{"compound": "Ag5 Au1", "space_group": "P4/mmm", "method": "DFT (PBEsol)", "density of states within about 0.2 eV of the Fermi level [states/eV per atom]": 0.249}
{"compound": "SrIrZn2", "space_group": "R3m", "system": "Y substituting for Sr, 1 in 8", "method": "HSE06 hybrid DFT", "substitution energy [eV]": -0.59}
{"compound": "B2 PdIn", "system": "iron substituting for palladium, sublattice concentration 1/16", "method": "r2SCAN meta-GGA", "substitution energy [eV]": 1.73}
{"compound": "Pt1 Rh2 Ru7", "space_group": "P-6m2", "method": "HSE06 hybrid DFT", "formation energy [eV/atom]": 0.01}
{"compound": "Br4 Cs2 I2 Sn1", "space_group": "I4/mmm", "system": "(100)-oriented surface, film 11.9 angstroms in thickness", "method": "DFT (PBEsol)", "electron affinity [eV]": 5.30}
{"compound": "thoreaulite (Ta2SnO6)", "system": "germanium substituting for tin, sublattice concentration 1/4", "method": "r2SCAN-L", "remark": "doubtful: it includes the strain energy of another functional's geometry", "substitution energy [eV]": 0.54}
{"compound": "CoVO4", "space_group": "C2/m", "method": "DFT (PBEsol)", "remark": "without LO-TO splitting", "highest zone-center phonon [cm-1]": 951}
{"compound": "Ca2 Pd3 Zn1", "space_group": "R-3m", "system": "neutral vacant zinc site, periodic cell with 24 atoms", "method": "rMS-RPBEl", "density of states within about 0.4 eV of the Fermi level [states/eV per atom]": 0.383}
{"compound": "Bi1 C2 Y4 Zn1", "space_group": "P-6m2", "system": "zirconium substituting for yttrium (site 2 of 2), sublattice concentration 1/16", "method": "r2SCAN meta-GGA", "substitution energy [eV]": -0.62}
{"compound": "pentatantalum trisilicide", "space_group": "Fmmm", "system": "lead substituting for tantalum (11-fold site), sublattice concentration 1/20", "method": "r2SCAN meta-GGA", "density of states within about 0.4 eV of the Fermi level [states/eV per atom]": 0.370}
{"compound": "ordered InAs0.25P0.25Sb0.5", "space_group": "I-4", "method": "PET-OMAD-S (machine-learned potential)", "shear modulus (Hill average) [GPa]": 22.50, "Young's modulus (Hill average) [GPa]": 58.36, "highest zone-centre vibration of the computed cell [cm⁻¹]": 298.5, "energy of mixing from In2PSb and In2AsSb in the I-42d structure [meV/atom]": 0.573, "Poisson's ratio (Hill average)": 0.297, "Vickers hardness (empirical estimate) [GPa]": 3.397}
{"compound": "Cd1 Ge1 Mg4 S4 Te2", "space_group": "Cm", "method": "PET-MAD-S 1.6 (machine-learned potential)", "transverse speed of sound in a polycrystal [km/s]": 2.586, "elastic Debye temperature [K]": 309.1}
{"compound": "C1 In1 Sc1 Ti2", "space_group": "P4/mmm", "system": "neutral interstitial carbon, pure-element reservoirs, 30-atom supercell", "method": "r2SCAN+SOC", "remark": "doubtful: it includes the strain energy of another functional's geometry", "formation energy [eV]": -0.61}
{"compound": "Co1 Fe5 Ni4", "space_group": "P4/m", "method": "SevenNet-l3i5 (machine-learned potential)", "remark": "doubtful: it relaxed to a cell whose proportions differ from the given one's by over 8%", "shear modulus (Hill average) [GPa]": 64.27, "Young's modulus (Hill average) [GPa]": 175.5, "elastic constant C11 [GPa]": 274.4, "elastic constant C12 [GPa]": 168.1, "elastic constant C13 [GPa]": 194.9, "elastic constant C33 [GPa]": 300.9}
{"compound": "Nb10 Ti1", "space_group": "C2/m", "system": "(001)-oriented surface, film 6.2 angstroms in thickness", "method": "r2SCAN+D3(BJ)-ATM", "density of states within about 0.2 eV of the Fermi level [states/eV per atom]": 1.095}
{"compound": "Sr2TcO4", "space_group": "I4/mmm", "system": "(001) surface, 6.4 Å film", "method": "HLE17", "remark": "doubtful: the run may have ended in a false, metastable or unconverged electronic or spin state", "work function [eV]": 3.20}
{"compound": "F6 Li1 Na1 Ti1", "space_group": "P312", "method": "DFT (PBEsol)", "shear modulus (Hill average) [GPa]": 28.01, "Young's modulus (Hill average) [GPa]": 71.48, "highest zone-centre vibration of the computed cell [cm⁻¹]": 591.2, "energy of mixing from Li2TiF6 and Na2TiF6 in the P-31m structure [meV/atom]": 15.10, "Poisson's ratio (Hill average)": 0.276, "longitudinal speed of sound in a polycrystal [km/s]": 5.427}
{"compound": "Cu2 Se3 Si1", "space_group": "Cc", "system": "(010)-oriented surface, film 17.4 angstroms in thickness", "method": "r2SCAN meta-GGA", "ionization potential [eV]": 5.19}
{"compound": "As2 B1 Ga2 Sb1", "space_group": "Imm2", "system": "(100)-oriented surface, film 7.8 angstroms in thickness", "method": "HSE06 hybrid DFT", "mean distance to the nearest neighbour [Å]": 2.224, "distance between the film's outermost nuclei [Å]": 6.289, "shortest distance between two atoms [Å]": 2.022}
{"compound": "Al1 Ir2 Zn1", "space_group": "Fm-3m", "method": "r2SCAN meta-GGA", "formation energy [eV/atom]": -0.67}
{"compound": "MnHfAs2", "space_group": "P-3m1", "system": "P substituting for As (next to 3 Hf and 3 Mn), 1 in 16", "method": "DFT (PBEsol)", "substitution energy [eV]": -0.43}
{"compound": "Al2 Ga3 P6 Sc1", "space_group": "C222", "method": "HSE06 hybrid DFT", "mean distance from Sc to its 4 nearest neighbours [Å]": 2.531}
{"compound": "Co3 Ir4 Ru1", "space_group": "P4/mmm", "system": "(110)-oriented surface, film 9.3 angstroms in thickness", "method": "DFT (PBEsol)", "remark": "doubtful", "surface energy [J/m2]": 3.29}
{"compound": "SrCa3Pt", "space_group": "Pm-3m", "system": "Ag substituting for Pt, 12.5% Ag", "method": "r2SCAN meta-GGA", "density of states within about 0.4 eV of the Fermi level [states/eV per atom]": 0.675}